{"formula": "CdZnCaTeO6", "sg": "R3", "xc": "SCAN", "remark": "doubtful: it includes the strain energy of another functional's geometry", "formation energy from the elements [eV per atom]": -1.8}
{"formula": "La4ZnAg5", "sg": "Amm2", "xc": "r2SCAN+SOC", "formation energy from the elements [eV per atom]": -0.3}
{"formula": "TaSn2S4Se2", "sg": "C2/m", "xc": "rVV10", "formation energy from the elements [eV per atom]": -0.6}
{"formula": "MgZn4S3Se2", "sg": "I-4m2", "xc": "r²SCAN", "formation energy from the elements [eV per atom]": -1.0}
{"formula": "Rh5V4Nb", "sg": "P4/mmm", "xc": "AM05", "remark": "doubtful: it includes the strain energy of another functional's geometry", "formation energy from the elements [eV per atom]": -0.4}
{"formula": "NbTa4C4", "sg": "I4/m", "xc": "r²SCAN", "formation energy from the elements [eV per atom]": -0.7}
{"formula": "Ru3VNbSi2", "sg": "R3m", "xc": "GGA-PBEsol", "formation energy from the elements [eV per atom]": -0.6}
{"formula": "Au2Sn", "sg": "Fm-3m", "xc": "AM05", "formation energy from the elements [eV per atom]": 0.0}
{"formula": "Al4B3P3As4", "sg": "R3m", "xc": "GGA-PBEsol", "formation energy from the elements [eV per atom]": -0.1}
{"formula": "cubic pyrochlore Ta2Pb2O7", "xc": "GGA-PBEsol", "formation energy from the elements [eV per atom]": -2.3}
{"formula": "ZnSiS", "sg": "P3m1", "xc": "RPA@r2SCAN", "remark": "doubtful: it includes the strain energy of another functional's geometry", "formation energy from the elements [eV per atom]": 0.0}
{"formula": "Al5Cu4Ni", "sg": "P3m1", "xc": "PET-OMat-S (machine-learned potential)", "formation energy from the elements [eV per atom]": -0.1}
{"formula": "NbCo3Zn2", "sg": "P4/mmm", "xc": "GGA-PBEsol", "formation energy from the elements [eV per atom]": -0.1}
{"formula": "AgNi3", "sg": "Pmm2", "xc": "GGA-PBEsol", "formation energy from the elements [eV per atom]": 0.2}
{"formula": "Sb3Se2S2", "sg": "C2/m", "xc": "GGA-PBEsol", "formation energy from the elements [eV per atom]": -0.2}
{"formula": "C14H24Si2", "sg": "C2/m", "xc": "PET-MAD-S 1.6+D3(BJ) (machine-learned potential)", "formation energy from the elements [eV per atom]": -0.1}
{"formula": "Sn4NbS6Se4", "sg": "P3m1", "xc": "rMS-RPBEl", "remark": "doubtful: it includes the strain energy of another functional's geometry", "formation energy from the elements [eV per atom]": -0.4}
{"formula": "Zr2NiGeSi", "sg": "C2/m", "xc": "HSE06", "formation energy from the elements [eV per atom]": -1.0}
{"formula": "LiBaSbICl5", "sg": "P1", "xc": "r²SCAN", "formation energy from the elements [eV per atom]": -1.8}
{"formula": "NiTi3", "sg": "Pm-3n", "xc": "HSE06", "remark": "doubtful: it includes the strain energy of another functional's geometry", "formation energy from the elements [eV per atom]": -0.1}
{"formula": "Al3NiGd3Ge2", "sg": "P-62m", "xc": "GGA-PBEsol", "formation energy from the elements [eV per atom]": -0.8}
{"formula": "WMoRu5Ir", "sg": "C2", "xc": "SOGGA11", "remark": "doubtful: it includes the strain energy of another functional's geometry", "formation energy from the elements [eV per atom]": -0.2}
{"formula": "LiAs3O8", "sg": "C2/m", "xc": "HSE06", "remark": "doubtful: it includes the strain energy of another functional's geometry", "formation energy from the elements [eV per atom]": -1.3}
{"formula": "In5AsSb4", "sg": "I-4", "xc": "r²SCAN", "formation energy from the elements [eV per atom]": -0.3}
{"formula": "In2Cu4Au3", "sg": "C2/m", "xc": "HSE06", "formation energy from the elements [eV per atom]": -0.1}
{"formula": "SnNi2Ir", "sg": "P4/mmm", "xc": "HSE06", "remark": "doubtful: it includes the strain energy of another functional's geometry", "formation energy from the elements [eV per atom]": -0.2}
{"formula": "Sn2BiScCa2O9", "sg": "Cmmm", "xc": "HSE06", "remark": "doubtful: it includes the strain energy of another functional's geometry", "formation energy from the elements [eV per atom]": -2.2}
{"formula": "Nb5Au3", "sg": "P4/mmm", "xc": "MS1", "remark": "doubtful: it includes the strain energy of another functional's geometry", "formation energy from the elements [eV per atom]": -0.2}
{"formula": "Ga6InP4As3", "sg": "R3m", "xc": "PET-OMat-S (machine-learned potential)", "formation energy from the elements [eV per atom]": -0.3}
{"formula": "A15 V3Pt", "sg": "Pm-3n", "xc": "RPA@PBEsol", "remark": "doubtful: it includes the strain energy of another functional's geometry", "formation energy from the elements [eV per atom]": -0.5}
{"formula": "Al2CuPt", "sg": "Imm2", "xc": "GGA-PBEsol", "formation energy from the elements [eV per atom]": -0.5}
{"formula": "AgNiRhCo", "sg": "Cmm2", "xc": "PET-OMat-S (machine-learned potential)", "formation energy from the elements [eV per atom]": 0.3}